Calculated properties

When monoclinic Cu3RbS2 [C2/m] is calculated with WC, the theoretical smallest direct gap is 0.469 eV.